Computed values

With LAK on r2SCAN geometries, we obtain for a Ga atom (neighbours O at 1.83, 1.85, 1.85 and 1.88 Å; nearest metal Ga at 2.82 Å; 5.21 Å from the defect) at an O vacancy holding one H (charge 0; as H on metal; the missing O was bonded to 3 Ga; nearest metals Ga at 1.8 Å, Ga at 2.3 Å, Ga at 2.8 Å, Ga at 3.1 Å and Ga at 3.6 Å) in am-Ga2O3 (remark: not checked against measurements; a learned potential made the glass; the isotropic part lacks core polarization; this form is never the stable one in HSE06) an isotropic average Tr(A)/3 of the ⁶⁹Ga hyperfine tensor of 31.2 MHz, a smallest-magnitude principal value of the ⁶⁹Ga hyperfine tensor of 27.7 MHz, a principal ⁶⁹Ga hyperfine coupling constant of intermediate magnitude of 28.0 MHz and a ⁶⁹Ga hyperfine tensor eigenvalue of greatest magnitude of 37.9 MHz.